Task: estimate the r2SCAN+rVV10 result for polar orthorhombic (Pca21) Hf0.5Zr0.5O2 with Ce on 6.25% of the cation sites ((111) film at +2% biaxial strain, one quasi-random Hf15Zr15Ce2O64 cell).
Answer: Q$_{Bader}$(Ce), mean 2.42 e, Q$_{Bader}$(Hf), mean 2.73 e, Q$_{Bader}$(Zr), mean 2.69 e and Q$_{Bader}$(O), mean -1.35 e